Crystal & Functional & Remark & Result \\
\hline
interface between AlW and a-ZrO2 & DFT (r2SCAN) & a learned potential made the glass; this method failed a lab check: effective work function on HfO₂ & effective work function 3.63 eV \\
FeSi-type ZrSb & DFT (r2SCAN) & - & r2SCAN work of adhesion Wad to α-Al₂O₃(0001) 1.19 J/m² \\
zirconia (110) (Pca21)/cesium hexachloroplatinate (110) (Fm-3m) heterojunction, fit 2 & r²SCAN+rVV10 with HSE06 band edges & - & Ev(ZrO2) - Ev(Cs2PtCl6) 0.780 eV; Ec(ZrO2) - Ec(Cs2PtCl6) 3.13 eV \\
molybdenum disilicide (110) (I4/mmm)/molybdenum diselenide (0001) (P63/mmc) junction & r²SCAN+rVV10 & - & shortest nearest-neighbor distance across the interface 2.68 Å; dipole potential step across the interface -0.267 eV \\
aluminum (110) (Fm-3m)/iridium triphosphide (110) (Im-3), fit 2 & r²SCAN+rVV10 with HSE06 band edges & this method failed a lab check: a barrier's change between two metals on one substrate & Schottky barrier Φn 0.864 eV; Schottky barrier Φp -0.168 eV \\
scheelite ZrGeO4 & DFT (r2SCAN) & - & formation energy from the elements -2.8 eV/atom \\
lanthanum tristannide (110) (Pm-3m)/Zr5Ge3 (10-10) (P63/mcm) junction & r²SCAN+rVV10 & - & work of separation 2.60 J/m²; shortest nearest-neighbor distance across the interface 2.67 Å; V_CPD 0.714 eV \\
boron nitride (0001) (P63/mmc)/boron (10-11) (R-3m) heterojunction & r²SCAN+rVV10 with HSE06 band edges & - & Ev(BN) - Ev(B) -2.41 eV; Ec(BN) - Ec(B) 1.05 eV \\
Pm-3m SrTiO3(110) on P-43m Cu3NbSe4(110), fit 2 & r²SCAN+rVV10 & - & work of separation 0.819 J/m²; shortest nearest-neighbor distance across the interface 1.91 Å; dipole potential step across the interface -0.332 eV \\
TiRe (110) (Pm-3m)/lithium tantalate (11-20) (R3c) junction & r²SCAN+rVV10 & this method failed a lab check: work of separation & work of separation 2.49 J/m² \\
AlGaAs2 (100) (P-4m2) [zincblende (110)]/barium stannate (100) (Pm-3m) junction, fit 3 & r²SCAN+rVV10 & - & work of separation 1.62 J/m²; shortest nearest-neighbor distance across the interface 1.79 Å; dipole potential step across the interface 1.29 eV \\
copper (111) (Fm-3m)/cadmium selenide (110) (F-43m) junction, fit 2 & r²SCAN+rVV10 & - & shortest nearest-neighbor distance across the interface 2.47 Å; dipole potential step across the interface 0.320 eV \\
SrCu2O2 (100) (I41/amd)/silica (10-10) (P3221) junction & r²SCAN+rVV10 & - & shortest nearest-neighbor distance across the interface 1.65 Å \\
Pa-3 FeS2(100) on Fm-3m MgS(100) & r²SCAN+rVV10 & - & work of separation 1.01 J/m²; shortest nearest-neighbor distance across the interface 2.50 Å; dipole potential step across the interface 0.656 eV \\
junction between Si0.625Ge0.28125Sn0.09375 and SiGe (34.375% Ge) (substrate: Si0.75Ge0.25(001)) & HSE06+SOC & - & Ec(Si0.65625Ge0.34375) - Ec(Si0.625Ge0.28125Sn0.09375) 0.0437 eV; Ev(Si0.625Ge0.28125Sn0.09375) - Ev(Si0.65625Ge0.34375) 0.241 eV; calculated bandgap of Si0.625Ge0.28125Sn0.09375 0.712 eV; calculated bandgap of Si0.65625Ge0.34375 0.996 eV \\
F-43m TiPtSn(110) on F-43m InAs(110) & r²SCAN+rVV10 with HSE06 band edges & - & Ev(TiPtSn) - Ev(InAs) 0.702 eV; Ec(TiPtSn) - Ec(InAs) 1.62 eV \\
silicon (111) (Fd-3m)/neodymium oxide (0001) (P-3m1) heterojunction & r²SCAN+rVV10 with HSE06 band edges & 4f levels left out & Ev(Si) - Ev(Nd2O3) 3.61 eV; Ec(Si) - Ec(Nd2O3) -0.550 eV \\
vanadium (110) (Im-3m)/indium monoselenide (0001) (P-6m2) junction, fit 2 & r²SCAN+rVV10 & - & shortest nearest-neighbor distance across the interface 2.40 Å; dipole potential step across the interface -0.0306 eV \\
boron nitride (0001) (P63/mmc)/silver molybdate (111) (Fd-3m) heterojunction, fit 2 & r²SCAN+rVV10 with HSE06 band edges & - & Ev(BN) - Ev(Ag2MoO4) -0.738 eV; Ec(BN) - Ec(Ag2MoO4) 1.28 eV \\
bilayer with CH on top of PtTeSe & HSE06 with r²SCAN's spin-orbit shift & - & calculated bandgap of PtTeSe 1.13 eV; calculated bandgap of CH 4.32 eV \\
Ti5Al2C3 (0001) (R-3m)/Ti2AlN (0001) (P63/mmc) junction, fit 2 & r²SCAN+rVV10 & - & work of separation 4.60 J/m²; shortest nearest-neighbor distance across the interface 2.69 Å; V_CPD -0.0106 eV \\
SrMg (100) (Pm-3m)/Ti3AlN (100) (Pm-3m) junction & r²SCAN+rVV10 & - & work of separation 1.98 J/m²; shortest nearest-neighbor distance across the interface 2.91 Å; V_CPD -0.700 eV \\
Fm-3m Pd(100) on Pnna GeAsSe(001) & r²SCAN+rVV10 & - & shortest nearest-neighbor distance across the interface 2.33 Å; dipole potential step across the interface 0.263 eV \\
calcium fluoride (110) (Fm-3m)/silicon carbide (110) (F-43m) heterojunction & r²SCAN+rVV10 with HSE06 band edges & - & Ev(CaF2) - Ev(SiC) -5.23 eV; Ec(CaF2) - Ec(SiC) 2.04 eV \\